DFT results

* Sc₂Si₃ in Imm2, no. 44, using the Y₂Si₃ cell parameters: r²SCAN-L D(E) averaged from about 0.2 eV below to about 0.2 eV above E_F 0.404 states/eV per atom